{"formula": "bare W(110)", "case": "surface W atom (bonded to 10 W, and to O of the adsorbate; 0.1 Å above the adsorbate-free surface's top heavy atom; one of 3 alike) beside reacted NO (split into N (on W) and O (on W)), coverage 0.88 per nm²", "xc": "PBEsol ΔSCF on r2SCAN+rVV10 geometries", "remark": "its lab check passed, but had no case like this; other products may be lower", "W 4f7/2 binding energy (referenced to the Fermi level, calibrated to one measured line) [eV]": 31.51, "binding energy offset of the tungsten 4f7/2 photoemission peak from the substrate's own peak [eV]": 0.12}